ordered In0.4Ga0.2Al0.4N (R3m), uniaxially strained by -1% along [1-100]
functional: r2SCAN
remark: doubtful
total (electronic + ionic) dielectric constant: 10.3

Ir2 Rh1 (Immm)
functional: PET-OMAD-S (machine-learned potential)
shear modulus (VRH average): 233.3 GPa
Hill-averaged Young's modulus: 574.4 GPa
ν (Hill average): 0.231
longitudinal sound speed in the polycrystalline material: 5.852 km s⁻¹
transverse sound velocity vt of the polycrystalline aggregate: 3.461 km s⁻¹
ΘD (elastic): 475.3 K

Fe1 Mn2 Ni1 (Pmm2), at 2 gigapascals
functional: LDA
softest optical mode frequency at q = 0 (negative if unstable): 153.0 cm-1

Ta3NbPd8 (C2/m)
functional: revTPSS
remark: doubtful: it includes the strain energy of another functional's geometry
alloy formation enthalpy from the Immm parent compounds TaPd2 and NbPd2: 0.123 meV atom⁻¹

ordered In0.5Ga0.5S (I4/mcm)
functional: PET-OMAD-S (machine-learned potential)
atomic volume: 22.3 Å3/atom

Br2 H1 Y1 (P63/mmc), -1.2% equibiaxial strain in (0001)
functional: HSE06+D3
calculated lowest direct bandgap: 4.838 eV
strain energy: 2.617 meV atom⁻¹
average in-plane stress (tensile positive): -1.489 GPa

Bi1 Li2 O6 Ta1 (R3), +0.5% equibiaxial strain in (0001)
functional: r2SCAN
atomic volume: 11.1 Å3/atom

SrPb3S4 (R-3m), -0.5% uniaxial strain along [1-100]
functional: r2SCAN
mean transverse strain ε_trans: 0.155 %

ordered Ta0.5Nb0.5As2 (Cm), uniaxially strained by +1.5% along [001]
functional: MACE-MPA-0 (machine-learned potential)
atomic volume: 18.3 Å3/atom

Mo2 Nb1 Ta2 W1 (Cmmm)
functional: r2SCAN
atomic volume: 16.7 Å3/atom

Co2 Ge1 S4 (I-42m)
functional: HSE06
remark: doubtful: it relaxed to a cell whose proportions differ from the given one's by over 8%
atomic volume: 21.3 Å3/atom

SrZn2CdGa (I4mm)
functional: rev-vdW-DF2
density of electronic states g(E) within roughly 0.2 eV on either side of the Fermi level: 0.448 states/eV per atom

As1 Ga1 Ge1 S1 (P3m1)
functional: PET-OMAD-S+D3(BJ) (machine-learned potential)
E_form: -0.35 eV atom⁻¹

Si3CSn2 (Imm2)
functional: HSE06
atomic volume: 20.5 Å3/atom

MgCdZnS3 (R3m), -1% uniaxial strain along [11-20]
functional: r2SCAN
total (electronic + ionic) dielectric constant: 8.0

Zr2VN3 (C2/m)
functional: r2SCAN
density of electronic states g(E) within roughly 0.4 eV on either side of the Fermi level: 0.315 states/eV per atom
electron spin polarization in an energy window around EF: 22.41 %
largest local magnetic moment (spin contribution): 1.973 μ_B

ordered AgBTe0.5SSe0.5 (C2), +3.6% biaxial strain in (001), no Poisson relaxation
functional: RS-DDH
calculated band gap Eg: 2.02 eV

ordered In0.5GaAl0.5NP (Pm)
functional: r²SCAN+rVV10+SOC
E_form: -0.40 eV atom⁻¹

L10 iron platinum (P4/mmm), at 12 gigapascals
functional: MACE-MPA-0 (machine-learned potential)
remark: without LO-TO splitting
highest optical phonon frequency at Γ: 241 cm-1

NbTa2Mo6 (P-31m)
functional: HSE12s+SOC
atomic volume: 16.1 Å3/atom

Hg2Zn3S2Te3 (R3m)
functional: r2SCAN
remark: doubtful: two programs disagree under PBEsol
lattice constant c: 52.35 Å

Au1 Cl2 I1 K4 (P2/m)
functional: r2SCAN
remark: doubtful
hole effective mass mh* harmonically averaged over directions: 1.522 mₑ

Ca4Pd4ZnCd (C2/m)
functional: r2SCAN
atomic volume: 21.9 Å3/atom

AgNi2Si (I4/mcm)
functional: r²SCAN-L
density of electronic states g(E) within roughly 0.4 eV on either side of the Fermi level: 0.487 states/eV per atom

ordered In0.5Al0.5P (P3m1), -1.5% equibiaxial strain in (0001)
functional: DD-RSH-CAM
calculated band gap Eg: 2.08 eV
observed: In0.5Al0.5P (alloy, F-43m): smallest direct gap 2.61 eV (film, 6e+17 carriers per cm³, p-type cladding layer in laser structure, photoreflectance)

chalcopyrite zinc silicon arsenide, at 2 gigapascals
functional: LDA
calculated lowest direct bandgap: 1.012 eV
observed: ZnSiAs2 (I-42d) at ambient pressure: smallest direct gap 2.12 eV (300 K, reflectance spectra)

Mo5 Nb1 W2 (C2/m)
functional: PBEsol
ΘD (elastic): 405.8 K

Cd2 O8 Zr3 (C2/m)
functional: SevenNet-0 (machine-learned potential)
atomic volume: 14.8 Å3/atom

Ge2STe (Cm), +1.5% biaxial strain in the (100) plane, other dimensions held
functional: PBEsol
remark: without LO-TO splitting
highest optical phonon frequency at Γ: 205 cm-1

Sb1 Sc1 Se3 (P21/m), uniaxially strained by -2% along [100]
functional: LDA
strain energy: 2.532 meV atom⁻¹
uniaxial stress (tension positive): -1.620 GPa

HfSnS2Te2 (P3m1)
functional: HSE06
density of electronic states g(E) within roughly 0.2 eV on either side of the Fermi level: 0.335 states/eV per atom

thallium bismuth telluride (R3m)
functional: LDA
atomic volume: 32.8 Å3/atom